Computed values

ScTa2CoOs4B2 (space group P4/mbm) / r2SCAN meta-GGA / E_form -0.47 eV per atom
Rb4NaGeO3(NH)(NH2) (space group #2) / HSE06 hybrid DFT / computed smallest direct gap 3.33 eV
ScIn5O4 (space group #164) / r2SCAN meta-GGA / V/N 17.8 Å3/atom
La2Yb2Te5 (space group #26) / r2SCAN+rVV10 / D_calc 7.17 g cm⁻³ / energy relative to the most stable decomposition products 13 meV atom⁻¹ / cohesive energy E_c 4.68 eV per atom / electronic DOS g(E_F) 0.40 per eV per atom